First-principles data

r2SCAN run on silver(I) nitrate (AgNO3) (space group R-3c) finished: highest Γ-point phonon frequency of the simulation cell = 1344 cm-1
SevenNet-l3i5+D3(BJ) (machine-learned potential) run on Ba2OsBiO6 (space group R-3), at 6 GPa (remark: not the ground state; without LO-TO splitting) finished: highest phonon wavenumber at q = 0 (without LO–TO splitting) = 738 cm-1